Simulation summary

Calculations on the gas-phase protolysis BBr2OH + H2O → BBr(OH)2 + HBr with PBE0-D3(BJ)//ωB97X-D3(BJ) yield a reaction enthalpy at 298 K of -60.2 kJ/mol.

With DFT (r2SCAN), we obtain for interstitial N paired with W substituting for Mo in molybdenum (Im-3m) (supercell with 108 lattice sites) (remark: not checked against measurements) a binding energy (of the most stable configuration found, positive if they attract) of 0.015 eV.

With rev-vdW-DF2, we obtain for an adatom of Nb on free-standing monolayer 2H-WS2 (remark: the same atoms are lower as another defect; such values missed their lab check) a transition level above valence band (+1/0) of 0.70 eV, a transition level below conduction band (+1/0) of 1.16 eV, a transition level relative to the vacuum level (+1/0) of -5.23 eV, a transition level above valence band (0/-1) of 2.06 eV, a transition level below conduction band (0/-1) of -0.19 eV and a transition level relative to the vacuum level (0/-1) of -3.87 eV.

Calculations on K in an interstitial position adjacent to a C substitutional on O (K_i–C_O) in α-quartz silica (charge 0, spin 1/2, about C1 symmetry, nucleus: C with 3 Si at 1.82 to 1.84 Å, part of the defect and with the most spin) with hybrid DFT (HSE06) yield an isotropic ¹³C hyperfine coupling a of 62.5 MHz, an axial ¹³C hyperfine coupling b (A∥ = a + 2b) of 68.7 MHz, a net spin on the atom (in its Voronoi cell) of 0.819 electrons, a net s spin on the atom (in its PAW sphere) of 0.022 electrons and a net p spin on the atom (in its PAW sphere) of 0.383 electrons.

With r2SCAN ΔSCF, we obtain for an In atom (with a share of the trapped electrons; neighbours O at 2.11, 2.15, 2.26 and 2.31 Å; nearest metal In at 2.86 Å; 4.88 Å from the defect) at interstitial H (charge -1; as a hydroxyl; nearest metals Zn at 2.2 Å, Zn at 2.2 Å, Zn at 2.6 Å, In at 2.7 Å and In at 2.9 Å) in indium zinc oxide (amorphous, 1 In per 2 Zn) (remark: not checked against measurements; a learned potential made the glass; it may ionize in a larger cell; metals trap two of the electrons, and in HSE06 such forms are almost never as stable as charge +1; without the cell's charged background, about 0.2 eV higher per unit of positive charge) a core-level In 3d binding-energy shift (relative to its element's mean in the defect-free film) of -0.57 eV.

Calculations on Co migration by the interstitial mechanism in CaF2 (Fm-3m) (path: the lowest for long-range travel, charge +1) with DFT (r2SCAN) (remark: the supercell may bias an open shell's anisotropy; not checked against measurements) yield a slope of the migration barrier with tensile biaxial strain in the (001) plane (minimum over orientations) of -127 meV/%, a slope of the migration barrier with tensile biaxial strain in the (001) plane (maximum over orientations) of -90 meV/%, a slope of the migration barrier with tensile strain under uniaxial stress along [110] (minimum over orientations) of -112 meV/% and a slope of the migration barrier with tensile strain under uniaxial stress along [110] (maximum over orientations) of 65 meV/%.

With PBE0-D3(BJ)/SMD//B3LYP-D4, we obtain for the Si–Si bond-breaking reaction of NH2O⁻ with SiH3-SiH3, a cluster model for silicon, in water (3 added explicit waters, c(etchant) = 1 mol/L, along the associative path) (remark: this method missed its lab check) a Gibbs energy barrier at 25 °C (largest rise from the reactants or any minimum reached first) of 52.4 kJ/mol and a log10 of the Eyring rate per bond in s⁻¹ (25 °C, 1 mol/L of etchant) of 3.6.

With hybrid DFT (HSE06), we obtain for interstitial-type O defect near the interface of an orthorhombic Hf0.5Zr0.5O2(100) layer on non-crystalline SiO2 (site in a-SiO2 at 4.4 Å from interface no. 1, coordinated by 2 Si in the 0 state and by 2 Si in the -2 state) (remark: one site in one model; the defect moves or rebonds away from this site; not converged with the cell's size; its depth differs with its charge; this method missed its lab check) a transition level above valence band of orthorhombic Hf0.5Zr0.5O2 (-1/-2) of 4.58 eV, a transition level below conduction band of orthorhombic Hf0.5Zr0.5O2 (-1/-2) of 0.98 eV, a transition level above valence band of amorphous SiO2 (-1/-2) of 5.18 eV and a transition level below conduction band of amorphous SiO2 (-1/-2) of 2.30 eV.

Calculations on a manganese-on-yttrium substitution in cubic Y2O3 (Ia-3) (Y site in a shell of 6 O, mean radius 2.28 Å, charge states 0 and -1 with net moments of 4 μB and 5 μB respectively) with hybrid DFT (HSE06) (remark: such values missed their lab check) yield an emission width at 0 K (electron capture at charge 0) of 0.68 eV.

Calculations on Cr interstitial migration in titanium carbide (Fm-3m) with optB86b-vdW on r2SCAN geometries (remark: not checked against measurements) yield a migration barrier (in all three dimensions) of 0.63 eV and a solution energy at the highest saddle (against bulk Cr) of 7.22 eV.

With RPBE on r2SCAN+rVV10 geometries, we obtain for the short-circuited Ir/o-Hf0.5Zr0.5O2/Ir heterostructure (polar Pca2_1 phase, all layers (111)-oriented) (6 cation planes thick, ordered alloy, fcc Ir strained to fit the film, abrupt single-domain model, polarization counted from cubic fluorite, with 1/2 H added for each outermost cation at its top interface, polarized toward the top interface) (remark: not checked against measurements) a shift of the top interface's electron barrier from the stoichiometric interface's of -0.24 eV.

Calculations on a La substitutional on Al (La_Al) in Mo-Al compound Mo3Al (Pm-3n) (chemical-potential range limited by precipitation of the pure elements or by vacancies forming spontaneously, without other compounds as competing phases) with RPBE on r2SCAN geometries (remark: not checked against measurements) yield a solution energy (Mo-rich, La from bulk La) of 4.37 eV and a solution energy (Al-rich, La from bulk La) of 5.29 eV.

Calculations on a bilayer of WSSe (Se-W-S from the bottom) on WSSe (S-W-Se from the bottom) sliding from AbA BcB to AbA CaC stacking (under a vertical pressure of 8 GPa, sites lettered from the bottom, anions in capitals) with r2SCAN+rVV10 (remark: not checked against measurements) yield a lattice constant (fixed at the lone layer's) of 3.237 Å, a magnitude of the electrostatic potential step across a lone WSSe layer on this lattice of 0.716 V, a change in the electrostatic potential step (vacuum above minus below) of 215.2 mV, a switchable 2D polarization (half the magnitude of the change in the vertical dipole per area) of 0.953 pC/m, a sliding barrier of 54.79 meV per unit cell and a sliding barrier per area of 6.039 meV/Å².

With LAK on r2SCAN geometries, we obtain for a Zn atom (neighbours O at 1.88, 1.93 and 2.10 Å; H at 1.80 Å; nearest metal In at 2.75 Å; 1.8 Å from the defect) at an O vacancy holding one H (charge 0; as H on metal; the missing O was bonded to 3 In and 1 Zn; nearest metals Zn at 1.9 Å, In at 2.0 Å, In at 2.3 Å, In at 2.6 Å and Zn at 3.7 Å) in amorphous multicomponent oxide with In, Ga and Zn cations in a mole ratio of 1:1:2 (remark: a learned potential made the glass; it may ionize in a larger cell; this form is never the stable one in HSE06) a net s spin on the atom (in its PAW sphere) of 0.008 electrons, a net p spin on the atom (in its PAW sphere) of 0.008 electrons and a net d spin on the atom (in its PAW sphere) of 0.014 electrons.

With rev-vdW-DF2, we obtain for the band of the Si-N stretch of NH bonded to C and Si (mixed with the rock of SiH2 bonded to N and O; one mode per cell) at the reacting site before the step O-SiH2(NHtBu)* + H2O → O-SiH2(OH)* + tBuNH2 (earlier: SiH2(NHtBu)2 binds at O-H and loses NHtBu as tBuNH2) on a-InGaZnO4 (6.9 OH/nm²) (slab model with a cell area of 1.2 nm²) (remark: such values missed their lab check in r2SCAN+rVV10; one small patch, and a learned potential made the glass) a harmonic wavenumber of 598 cm-1.

Calculations on a single Mo adatom on two layers of pseudomorphic Cu on Pt(111) with DFT-PBEsol (remark: the adatom is metastable, as it's lower once it enters or rearranges the surface; it's partly embedded in the top layer; functionals disagree on its spin; the added element's arrangement is assumed) yield an energy change on exchange with a surface atom of -0.580 eV.